Crystal  Symmetry  Theory  Remark  Effective mass of electrons [m_0]
NaCu₃SSe  P3m1  PBEsol  -  0.25
MgSnF₆ (magnesium hexafluorostannate)  P312  vdW-DF2  -  0.64
Rb₅AgO₂Te  P4/mmm  r²SCAN  -  0.60
BeCuF4  P21/c  PBEsol  doubtful: two programs disagree under PBEsol  6.01
Cd4Sb3AsBr4  Cm  HSE06+D3(BJ)  -  0.19
Al₃As₂N  Cmc2₁  rMS-RPBEl  doubtful  0.40
SrLi2S2  P-3m1  rev-vdW-DF2  -  0.67
Ge₄SSeTe₂  R3m  r2SCAN+rVV10+SOC  doubtful: the gap is so narrow that the bands may be inverted  0.21
B₄P₂BiSb  P4̄m2  HISS  doubtful  0.28
Cd₄SnSiO₈  P2/m  r²SCAN  -  0.20
Ca₃SbBr₃  Pm3̄m  PBEsol  -  0.37
Cs₂AgBr  P4/mmm  r²SCAN  -  0.36
Sc₂SiGeO₇  Cm  optB86b-vdW  -  2.19
NaAlBiH  P6₃mc  r²SCAN  -  0.08
GdScCu₂O₂Te₂  P4mm  r²SCAN  -  0.97
KNa₂SbS₂Se₂  Fmm2  PBEsol  -  0.78
Sc₄In₃N₇  R3̄m  HSE06  -  0.43
BeZn₃S₄  P4̄3m  r²SCAN  -  0.25
LiAgCl₂  P4̄m2  r²SCAN  -  0.43
In₅As₄Sb  Imm2  HISS  -  0.04
MgPb₂SnSeS₃  Pm  BLYP  -  0.31
GaAl3AsSb3  R3m  TASK  -  0.13
Sc2O2S  P-3m1  LAK  -  0.84
In₃Ga₂As₄P  Cm  SCAN+rVV10  doubtful: the cell isn't fully relaxed  0.02